DFT results

intermetallic Fe5Co3Pt8 (Pm, no. 6); DFT (r2SCAN); density of electronic states g(E) within roughly 0.4 eV on either side of the Fermi level 0.545 states/eV per atom; DOS spin polarization near EF -46.63 %; largest single-site spin moment (m_max) 3.380 Bohr magnetons
hafnium gallium nitride Hf2GaN (R-3m, no. 166); DFT-PBEsol; formation energy per atom -1.18 eV per atom